compound  symmetry  case  functional  remark  result
rhombohedral LaAlO3  R-3c  B on Al's site  DD-RSH-CAM  r2SCAN misplaces the host's 4f levels; the carriers may be the host's own; a charge may not be stable; the host's gap may be too wide  transition level above valence band (+4/+2) 1.61 eV; transition level below conduction band (+4/+2) 4.80 eV; transition level above valence band (+2/0) 1.81 eV; transition level below conduction band (+2/0) 4.61 eV
Dy2O3  Ia-3  Se on O's site  HSE06  an unsure finite-size correction; the carriers may be the host's own; a charge may not be stable; the host's gap may be too narrow; 4f levels left out  transition level above valence band (+6/+4) 0.55 eV; transition level below conduction band (+6/+4) 4.92 eV
diamond (carbon)  -  substitutional Na dopant, μ$_{tot}$(q = +1) = 2 μB, μ$_{tot}$(q = 0) = 3 μB, q = +1 in a metastable atomic configuration  r2SCAN  may be a broken-symmetry spin state; this method missed its lab check  transition level above valence band (+1/0) 0.97 eV; transition level below conduction band (+1/0) 3.39 eV
rock-salt PbSe  Fm-3m  Ga on Pb's site  r2SCAN+rVV10 with HSE06 band edges  spin-orbit coupling matters here, and is left out; this method missed its lab check  transition level above valence band (+1/-1) 0.43 eV; transition level below conduction band (+1/-1) 0.29 eV